{"formula": "amorphous HfO2 surface with an OH density of 6.7 nm⁻²", "case": "reaction O-H* + HfCl4 → O-HfCl3* + HCl at a full inhibitor layer of octylphosphonic acid (bound by OctPO3H2 + OH* → PC8H17O3* + H* + H2O; 5.0 per nm²), supercell area of 1.19 nm²", "xc": "rev-vdW-DF2//r²SCAN+rVV10", "remark": "not checked against measurements; a surface atom is drawn up, over an unknown barrier; from a constrained structure, not a true saddle; one patch of a glass that a learned potential made; the reference layer relaxed to a lower form", "transition-state energy (relative to the separated reactants) [eV]": 5.35, "activation barrier (from the adsorbed state) [eV]": 5.67, "shift of the transition-state energy by the inhibitor (inhibited less uninhibited surface, each at its best site) [eV]": 6.66}
{"formula": "bare TiN(100) slab", "case": "reaction [C4H9S]* + MoO2Cl2 → Cl* + [C4H9S]MoO2Cl at a full inhibitor layer of butanethiol (bound by BuSH → C4H9S* + ½ H2; 5.6 per nm²), cell footprint 1.78 nm², gas pressure set to 10 Pa", "xc": "transition-state theory on rev-vdW-DF2//r²SCAN+rVV10", "remark": "not checked against measurements; from a constrained structure, not a true saddle; other bonds change too; the reference layer relaxed to a lower form; the top may be a constrained point on the way into the layer; with estimated vibrations", "log10 of the net rate per site in s⁻¹, ignoring competing reactions (250 °C)": -14.3, "log10 of the net rate per site in s⁻¹, ignoring competing reactions (400 °C)": -11.3, "log10 of the net rate per site in s⁻¹, ignoring competing reactions (550 °C)": -9.2}
{"formula": "clean ruthenium (0001) surface", "case": "reaction HfCp2Me2 → C12H15Hf* + H* (by C-H scission; HfCp2Me2 = bis(cyclopentadienyl)dimethylhafnium) at a full inhibitor layer of butanal (bound by butanal → C4H7O* + ½ H2; 3.8 per nm²), less one molecule per cell,, supercell area of 1.57 nm²", "xc": "r²SCAN+rVV10", "remark": "an unconfirmed saddle", "Bader charge of the reacting Ru atom at the transition state [e]": 0.12, "Bader charge of the reacting C atom at the transition state [e]": -0.29, "Bader charge of the reacting H atom at the transition state [e]": -0.01}
{"formula": "β-Si3N4(0001) with 6.0 OH and 6.0 NH per nm², carrying the product of O-H* + Ru(dmpd)2 → O-Ru(dmpd)* + Hdmpd", "case": "reaction Ru(dmpd)* + H2 → RuH(dmpd)* + H* (with that H on an atom that held the fragment), cell footprint 1.50 nm², gas pressure set to 10 Pa", "xc": "transition-state theory on rev-vdW-DF2//r²SCAN+rVV10", "remark": "not checked against measurements; the precursor's own reaction is doubtful; the slab has a lower form", "log10 of the rate constant of the reaction from the adsorbed state in s⁻¹ (250 °C)": 7.4}
{"formula": "clean tungsten (110) surface", "case": "reaction [C7H5O2]* + Hf(NMe2)4 → NMe2* + [C7H5O2]Hf(NMe2)3* (Hf(NMe2)4 = tetrakis(dimethylamido)hafnium) at a full inhibitor layer of benzoic acid (bound by PhCOOH → C7H5O2* + ½ H2; 2.0 per nm²), cell footprint 1.48 nm², gas pressure set to 10 Pa", "xc": "transition-state theory on r²SCAN+rVV10", "remark": "not checked against measurements; with estimated vibrations", "log10 of the net rate per site in s⁻¹, ignoring competing reactions (150 °C)": -24.7, "log10 of the net rate per site in s⁻¹, ignoring competing reactions (250 °C)": -21.3, "log10 of the net rate per site in s⁻¹, ignoring competing reactions (350 °C)": -19.0}
{"formula": "clean molybdenum (110) surface", "case": "reaction MoO2Cl2 → MoO2Cl2* (between the inhibitors) at a full inhibitor layer of hexanethiol (bound by HexSH → C6H13S* + ½ H2; 5.9 per nm²), less one molecule per cell,, cell footprint 1.54 nm², gas pressure set to 10 Pa", "xc": "transition-state theory on optB88-vdW//r²SCAN+rVV10", "remark": "not checked against measurements; from a constrained structure, not a true saddle; the adsorbed precursor is ionized, so this holds only at about one per cell; the inhibitors move aside, over an unknown barrier; the reference layer relaxed to a lower form; the top may be a constrained point on the way into the layer; with estimated vibrations", "log10 of the net rate per site in s⁻¹, ignoring competing reactions (250 °C)": 0.5, "log10 of the net rate per site in s⁻¹, ignoring competing reactions (400 °C)": 0.3, "log10 of the net rate per site in s⁻¹, ignoring competing reactions (550 °C)": 0.2}
{"formula": "unpassivated a-Al2O3 slab without adsorbates", "case": "reaction Mo(PhEt)2 → Mo(PhEt)* + PhEt (Mo(PhEt)2 = bis(ethylbenzene)molybdenum), supercell area of 1.11 nm²", "xc": "r²SCAN+rVV10", "remark": "this method missed its lab check on barriers; a lower path may exist; from a constrained structure, not a true saddle; one patch of a glass that a learned potential made", "transition-state energy (relative to the separated reactants) [eV]": -0.41}
{"formula": "a-SiO2 in the dried state (surface concentration of free OH: 1.4/nm²) with Si sites that are strained and exposed", "case": "reaction O-H* + HfCl4 → O-HfCl3* + HCl, cell footprint 1.45 nm², gas pressure set to 10 Pa", "xc": "transition-state theory on r²SCAN+rVV10", "remark": "this method missed its lab check on sticking probabilities; a lower path may exist; one patch of a glass that a learned potential made; the slab has a lower form; with estimated vibrations", "log10 of the prefactor of the reaction from the adsorbed state in s⁻¹ (250 °C)": 12.9, "log10 of the rate constant of the reaction from the adsorbed state in s⁻¹ (250 °C)": 4.8}
{"formula": "amorphous Si2N2O with 1.7 NH2, 3.4 OH and 3.4 NH per nm²", "case": "reaction N-H* + Hf(OtBu)4 → N-Hf(OtBu)3* + tBuOH (Hf(OtBu)4 = tetrakis(tert-butoxo)hafnium), 1.18 nm² cell", "xc": "rev-vdW-DF2//r²SCAN+rVV10", "remark": "r2SCAN+rVV10 missed its lab check on barriers; crowded by its periodic images; its edge-sharing tetrahedra may be unusually reactive; one patch of a glass that a learned potential made; the slab has a lower form", "transition-state energy (relative to the separated reactants) [eV]": -0.39}
{"formula": "bare TiC(100)", "case": "reaction C4H9S* → C4H8 + SH* at a full inhibitor layer of butanethiol (bound by BuSH → C4H9S* + H*; 2.5 per nm²), 1.21 nm² cell", "xc": "transition-state theory on optB88-vdW//r²SCAN+rVV10", "remark": "r2SCAN+rVV10 missed its lab check on layers' densities and losses", "Arrhenius activation energy of the forward reaction (250 °C) [eV]": 1.19, "log10 of the rate constant of the forward reaction in s⁻¹ (250 °C)": 3.1}
{"formula": "bare W-terminated (0001) surface of WC", "case": "reaction MoO2Cl2 → MoO2Cl* + Cl* at a full inhibitor layer of (dimethylamino)trimethylsilane (bound by SiMe3(NMe2) → SiC4H12N* + CH3*; 1.1 per nm²), cell footprint 0.88 nm², gas pressure set to 10 Pa", "xc": "transition-state theory on rev-vdW-DF2//r²SCAN+rVV10", "remark": "not checked against measurements; an upper limit; with estimated vibrations", "log10 of the reaction probability per collision (400 °C)": 0.0}
{"formula": "Si(100)-(2×1), with one H on each dimer atom, carrying the product of Ru(dmbd)(CO)3 → Ru(dmbd)(CO)2* + CO", "case": "H2 adsorbed, 1.18 nm² cell", "xc": "optB88-vdW//r²SCAN+rVV10", "remark": "not checked against measurements", "molecular adsorption energy (negative if bound) [eV]": -0.10}
{"formula": "clean copper (111) surface", "case": "(2,4-dimethylpentadienyl)(ethylcyclopentadienyl)ruthenium adsorbed on a full inhibitor layer of 3-hexyne (bound by hexyne → C6H9* + ½ H2; 2.7 per nm²), cell footprint 1.48 nm², gas pressure set to 10 Pa", "xc": "transition-state theory on optB88-vdW//r²SCAN+rVV10", "remark": "not checked against measurements; with estimated vibrations", "log10 of the equilibrium fractional coverage by the intact molecule, ignoring reactions (250 °C)": -7.9}
{"formula": "amorphous MoO3 with an OH density of 4.1 nm⁻², as a model of native Mo oxide", "case": "reaction C6H11O* + H2O → C6H12O + OH* at a full inhibitor layer of 3-hexyne (bound by hexyne + H* → C6H11*; 2.7 per nm²), supercell area of 1.46 nm²", "xc": "rev-vdW-DF2//r²SCAN+rVV10", "remark": "r2SCAN+rVV10 missed its lab check on layers' densities and losses; one patch of a glass that a learned potential made; the reference surface relaxed to a lower form", "reaction energy (from the separated reactants to the adsorbed products) [eV]": -0.12, "reaction energy (from the separated reactants to the separated products) [eV]": 0.54, "desorption energy of the gaseous product [eV]": 0.66}
{"formula": "bare Ir(111)", "case": "(cyclopentadienyl)tris(dimethylamido)hafnium adsorbed, 1.02 nm² cell", "xc": "transition-state theory on r²SCAN+rVV10", "remark": "crowded by its periodic images; the adsorbed molecule has a nearly broken bond", "Arrhenius activation energy of molecular desorption (250 °C) [eV]": 3.89, "log10 of the prefactor of molecular desorption in s⁻¹ (250 °C)": 22.6, "log10 of the rate constant of molecular desorption in s⁻¹ (150 °C)": -23.8, "log10 of the rate constant of molecular desorption in s⁻¹ (250 °C)": -15.0, "log10 of the rate constant of molecular desorption in s⁻¹ (350 °C)": -8.9, "log10 of the rate constant of molecular desorption in s⁻¹ (450 °C)": -4.6}
{"formula": "hydroxylated rutile SnO2(110), with 4.7 terminal OH and 4.7 bridging OH per nm²", "case": "MoO2Cl2 adsorbed on a full inhibitor layer of (dimethylamino)trimethylsilane (bound by SiMe3(NMe2) + H* → SiC3H9* + C2H7N; 2.3 per nm²), less one molecule per cell,, supercell area of 1.29 nm²", "xc": "r²SCAN+rVV10", "remark": "sensitive to the slab's thickness", "shortest distance from the molecule's O to the surface's H [Å]": 1.69, "shortest distance from the molecule's Mo to the surface's O [Å]": 2.21, "height of the precursor's Mo above the undisturbed layer's top heavy atom [Å]": -0.8, "net Bader charge of the adsorbed molecule [e]": -0.15}
{"formula": "disordered RuO2 layer on Ru(0001), with 3.8 OH per nm² (a model of ruthenium's native oxide)", "case": "reaction RuCpEt(CO)2 → RuC7H5O2* + C2H5* (RuCpEt(CO)2 = dicarbonyl(cyclopentadienyl)(ethyl)ruthenium), supercell area of 1.57 nm²", "xc": "optB88-vdW//r²SCAN+rVV10", "remark": "not checked against measurements; its electronic state is in doubt; one patch of a glass that a learned potential made", "reaction energy (from the separated reactants to the adsorbed products, with the surface annealed) [eV]": -1.87}
{"formula": "hydroxylated hexagonal La2O3(0001), with 10.0 OH per nm²", "case": "reaction [C4H9S]* + Ru(tmm)(CO)3 → [C4H9S]Ru(tmm)(CO)2* + CO (Ru(tmm)(CO)3 = tricarbonyl(trimethylenemethane)ruthenium) at a full inhibitor layer of butanethiol (bound by BuSH + OH* → C4H9S* + H2O; 5.8 per nm²), 1.20 nm² cell", "xc": "rev-vdW-DF2//r²SCAN+rVV10", "remark": "not checked against measurements; from a constrained structure, not a true saddle; the slab has a lower form; the surface has many forms, and lower ones may exist", "transition-state energy (relative to the separated reactants) [eV]": 6.12, "activation barrier (from the adsorbed state) [eV]": 6.39}
{"formula": "amorphous Ta2O5 with 4.7 OH per nm² after RuCpEt(CO)2 chemisorption by O-H* + RuCpEt(CO)2 → O-Ru(C5H5)(CO)2* + C2H6", "case": "reaction Ru(C5H5)(CO)2* + H2 → RuH(CO)2* + CpH, cell footprint 1.27 nm², gas pressure set to 10 Pa", "xc": "transition-state theory on ωB97M-V//r²SCAN+rVV10", "remark": "not checked against measurements; a higher saddle may lie on the way; one patch of a glass that a learned potential made; other bonds change too; the slab has a lower form", "log10 of the net rate per site in s⁻¹, ignoring competing reactions (150 °C)": -13.1, "log10 of the net rate per site in s⁻¹, ignoring competing reactions (250 °C)": -10.2, "log10 of the net rate per site in s⁻¹, ignoring competing reactions (350 °C)": -8.2, "log10 of the net rate per site in s⁻¹, ignoring competing reactions (450 °C)": -6.8}
{"formula": "amorphous WO3 with 4.1 OH per nm² (a model of tungsten's native oxide), carrying the product of O-H* + Ru(EtCp)(dmpd) → O-Ru(EtCp)* + Hdmpd", "case": "H2 adsorbed, cell footprint 1.46 nm², gas pressure set to 10 Pa", "xc": "transition-state theory on rev-vdW-DF2//r²SCAN+rVV10", "remark": "not checked against measurements; one patch of a glass that a learned potential made; the precursor's own reaction is doubtful", "log10 of the equilibrium fractional coverage by the intact molecule, ignoring reactions (250 °C)": -7.6}
{"formula": "bare NiSi(010), in the setting Pnma, whose b is the shortest axis", "case": "reaction Hf(NMe2)4 → C8H23HfN4* + H* (by C-H scission; Hf(NMe2)4 = tetrakis(dimethylamido)hafnium), 1.13 nm² cell, gas at 10 Pa", "xc": "transition-state theory on rev-vdW-DF2//r²SCAN+rVV10", "remark": "this method missed its lab check on sticking probabilities; assumes that the H is carried off; crowded by its periodic images; the slab has a lower form; with estimated vibrations", "log10 of the net rate per site in s⁻¹, ignoring competing reactions (150 °C)": -1.7, "log10 of the net rate per site in s⁻¹, ignoring competing reactions (250 °C)": 1.0, "log10 of the net rate per site in s⁻¹, ignoring competing reactions (350 °C)": 2.8, "log10 of the net rate per site in s⁻¹, ignoring competing reactions (450 °C)": 3.5}